First-principles data

compound & space group & method & hole effective mass (harmonic mean over directions) [mₑ] \\
\hline
Sr3GaNbO7 & I4mm & PBEsol & 1.299 \\